Relaxed structures from a DFT study of the aqueous equilibrium [Sr(C2H6O7P2)(H2O)5] + 2 H2O ⇌ [Sr(C2H5O7P2)(H2O)7]⁻ + H⁺; ligand, in any protonation state: 1-hydroxyethane-1,1-diphosphonate

They can include metastable forms and fragments. Learned potentials proposed many of the starting structures.

A dissolved species (2 C, 19 H, 14 O, 2 P and 1 Sr atoms, charge -1, singlet), relaxed in B3LYP-D4 in a continuum of water:
38
pbc="F F F"
Sr -0.04 -0.345 -1.7
O -1.993 1.973 3.525
P -1.268 1.271 2.415
O -2.312 0.264 1.708
O -0.64 2.165 1.354
C 0.027 0.138 3.093
C 1.196 0.95 3.657
O -0.615 -0.588 4.166
P 0.614 -1.159 1.846
O -0.379 -1.146 0.662
O 0.57 -2.45 2.65
O 2.02 -0.771 1.367
H 1.952 0.277 4.09
H 0.84 1.625 4.451
H 1.679 1.554 2.877
O -2.398 -1.476 -1.586
O 1.695 1.323 -2.846
O 0.281 -2.341 -3.34
O 2.305 -1.469 -1.193
O -1.299 0.316 -3.934
O -1.461 1.774 -1.165
O 1.522 1.437 -0.122
H -2.87 -1.821 -2.358
H -2.425 1.718 -1.24
H 1.384 2.069 -3.38
H -0.316 -2.51 -4.086
H 0.801 1.816 0.437
H -1.687 1.204 -3.977
H 2.327 -1.329 -0.206
H -0.342 -1.521 4.039
H -1.771 -0.38 1.159
H -2.559 -2.123 -0.881
H -0.87 0.193 -4.794
H 1.888 0.717 0.45
H -1.28 1.999 -0.214
H 1.872 1.691 -1.954
H 1.157 -2.617 -3.65
H 2.395 -2.425 -1.321

A dissolved species (2 C, 19 H, 14 O, 2 P and 1 Sr atoms, charge -1, singlet), relaxed in B3LYP-D4 in a continuum of water:
38
pbc="F F F"
Sr 0.041 -0.164 -1.648
O -2.198 1.801 3.59
P -1.403 1.18 2.479
O -2.375 0.16 1.692
O -0.778 2.145 1.482
C -0.083 0.077 3.158
C 1.034 0.916 3.785
O -0.724 -0.713 4.185
P 0.595 -1.151 1.885
O -0.356 -1.129 0.667
O 0.568 -2.472 2.641
O 2.001 -0.699 1.47
H 1.802 0.259 4.221
H 0.626 1.551 4.587
H 1.517 1.563 3.041
O -2.304 -1.368 -1.59
O 1.686 1.196 -3.182
O 0.372 -2.181 -3.285
O 2.388 -1.31 -1.103
O -1.29 0.476 -3.867
O -1.494 1.878 -1.085
O 1.413 1.507 -0.022
H -2.743 -1.722 -2.378
H -2.45 1.785 -1.202
H 1.725 1.071 -4.142
H -0.266 -2.376 -3.99
H 0.692 1.858 0.554
H -1.569 1.399 -3.971
H 2.369 -1.201 -0.112
H -0.41 -1.629 4.032
H -1.786 -0.438 1.14
H -2.435 -2.039 -0.903
H -0.937 0.227 -4.736
H 1.816 0.812 0.553
H -1.358 2.054 -0.116
H 2.607 1.324 -2.907
H 1.239 -2.382 -3.67
H 2.465 -2.264 -1.254

A dissolved species with 12 outer waters (2 C, 43 H, 26 O, 2 P and 1 Sr atoms, charge -1, singlet), relaxed in B3LYP-D4 in a continuum of water:
74
pbc="F F F"
Sr 0.172 -0.203 -1.264
O -1.989 2.363 3.967
P -1.265 1.621 2.88
O -2.335 0.677 2.142
O -0.559 2.475 1.836
C -0.051 0.435 3.608
C 1.098 1.197 4.277
O -0.784 -0.315 4.599
P 0.59 -0.802 2.35
O -0.392 -0.813 1.156
O 0.598 -2.127 3.103
O 1.991 -0.363 1.899
H 1.813 0.489 4.72
H 0.705 1.841 5.079
H 1.635 1.825 3.555
O -2.13 -1.395 -1.637
O 2.268 0.673 -2.58
O 0.686 -2.074 -3.109
O 2.143 -1.85 -0.402
O -0.854 0.802 -3.558
O -1.373 1.899 -0.707
O 1.529 1.642 0.184
H -2.424 -1.302 -2.556
H -2.318 1.61 -0.737
H 2.441 0.283 -3.449
H 0.345 -1.936 -4.006
H 0.848 2.072 0.746
H -0.733 1.78 -3.519
H 2.368 -1.317 0.396
H -0.471 -1.238 4.522
H -1.819 0.029 1.585
H -2.237 -2.357 -1.429
H -0.415 0.516 -4.373
H 1.911 0.983 0.816
H -1.193 2.182 0.221
H 2.278 1.652 -2.722
H 1.667 -2.167 -3.2
H 1.805 -2.689 -0.006
O -2.29 -2.853 1.501
H -2.309 -3.342 0.654
H -1.6 -2.165 1.368
O 0.905 4.639 2.576
H 0.377 3.858 2.271
H 0.671 5.353 1.966
O -0.614 3.418 -2.773
H -0.959 3.017 -1.931
H -1.213 4.144 -3.002
O -2.281 -4.046 -1.047
H -3.002 -4.545 -1.458
H -1.44 -4.365 -1.47
O -0.722 4.636 4.909
H -1.21 3.825 4.633
H -0.097 4.77 4.165
O -3.85 0.762 -0.991
H -3.397 -0.106 -0.954
H -3.927 0.91 -1.963
O 0.102 -4.612 -2.17
H 0.311 -3.724 -2.549
H 0.08 -5.212 -2.93
O 3.374 -2.385 -2.769
H 3.119 -2.158 -1.841
H 3.921 -1.643 -3.067
O 1.153 -3.959 1.118
H 0.961 -3.382 1.901
H 1.869 -4.545 1.406
O 2.126 3.392 -2.825
H 2.429 3.751 -3.672
H 1.145 3.511 -2.832
O 4.091 -1.58 3.085
H 3.309 -1.133 2.67
H 3.749 -2.439 3.374
O -3.639 1.01 -3.758
H -4.021 0.248 -4.219
H -2.667 0.851 -3.76
